Calculated properties

| formula | symmetry | theory | remark | formation energy [eV per atom] |
|---|---|---|---|---|
| monoclinic ordered In0.75Al0.25P0.75As0.25 | Cm | r2SCAN+D3(BJ) | - | -0.4 |
| rhombohedral Ba2AgCu | R3m | MACE-MPA-0 (machine-learned potential) | - | -0.1 |
| tetragonal SrY2Ag2Au | I4mm | MS-B86bl | - | -0.5 |
| orthorhombic ReMoS4 | Amm2 | DFT (LDA) | doubtful: it includes the strain energy of another functional's geometry | -0.8 |
| Rb2CdO2 | I4/mmm | mBEEF | - | -1.3 |
| Cs3AuI2 | I4/mmm | DFT-r2SCAN | - | -1.4 |
| orthorhombic ordered Hg0.6Zn0.4Te | Imm2 | AM05 | doubtful: it includes the strain energy of another functional's geometry | -0.3 |
| tetragonal TaZr4TiN6 | P4mm | PET-OMat-S (machine-learned potential) | - | -1.6 |
| Ca2CdAsSb | Cmc21 | optPBE-vdW | - | -0.9 |
| MgAsSe2Br | C2/m | DFT-PBEsol | - | -0.8 |
| tetragonal CdAl2S4 | P-42m | DFT (LDA) | - | -1.0 |
| rhombohedral Cd2AlBiO6 | R3 | vdW-DF-cx | - | -1.6 |
| monoclinic CaMg3SnN4 | Cm | DFT-r2SCAN | - | -0.7 |
| orthorhombic BaO3 | Aea2 | SevenNet-0+D3(BJ) (machine-learned potential) | - | -1.5 |
| cubic MgAuCuGa | F-43m | BLYP | - | -0.2 |
| orthorhombic Ru2IrCuAl2 | F222 | SCAN+rVV10 | - | -0.2 |
| ScHfN2 | P63/mmc | DFT-HSE06 | doubtful: it includes the strain energy of another functional's geometry | -1.9 |
| tetragonal ScSbSe | I4/mmm | SevenNet-0 (machine-learned potential) | - | -1.0 |
| trigonal YScAu2Ge2 | P3m1 | MACE-MPA-0 (machine-learned potential) | - | -0.8 |
| rhombohedral ordered Hg0.5Zn0.5S0.75Se0.25 | R3m | DFT-r2SCAN | - | -0.5 |
| tetragonal Pb4CdS5 | I4/m | DFT-HSE06 | - | -0.6 |
| hexagonal Ni3In2Ge | P6/mmm | r2SCAN+rVV10 | - | -0.2 |
| tetragonal ordered W0.5Mo0.5Pd2 | P4/mmm | DFT (LDA) | doubtful: it includes the strain energy of another functional's geometry | -0.1 |
| YScAlN3 | C2/m | r2SCAN+SOC | - | -1.7 |
| trigonal CsSiO6I | P312 | mBEEF | - | -1.6 |
| cubic K2AuI | Fm-3m | SCAN+rVV10 | - | -1.0 |
| trigonal Y3PBi2 | P-3m1 | DFT-r2SCAN | - | -1.3 |
| LaYSnSe | R3m | PET-MAD-S 1.6 (machine-learned potential) | - | -1.5 |
| orthorhombic ordered Ta0.75Nb0.25N | Pmm2 | DFT-PBEsol | - | -1.3 |
| hexagonal NaGeAs | P6_3mc | DFT-HSE06 | doubtful: it includes the strain energy of another functional's geometry | -0.3 |
| RuCu2Ag | P3m1 | MS2 | doubtful: it includes the strain energy of another functional's geometry | 0.3 |
| orthorhombic ordered MgSe0.6Te0.4 | Imm2 | DFT-PBEsol | - | -1.0 |